Calculated properties

formula  space group  lab value  theory  result
CsFeCrTe2  I-4m2  -  r2SCAN+rVV10  density 5.54 g/cm³; cohesive energy 3.44 eV/atom; states at Fermi level 0.085 per eV per atom
La2RhTl8  P4/mmm  -  DFT (r2SCAN)  magnetic moment 0.00 μB per atom
LiMgTiRh  F-43m  -  the learned potential PET-MAD, at its own relaxed structure and not DFT's  volume in a learned potential, at its own relaxed structure 15.22 Å³ per atom; formation energy in a learned potential, at its own relaxed structures -0.368 eV per atom; energy above rivals in a learned potential, at its own relaxed structures 107 meV per atom
rutile-type VF2  -  density 3.96 g/cm³ (293 K)  r2SCAN+U  density 3.94 g/cm³; energy above competing phases -117 meV/atom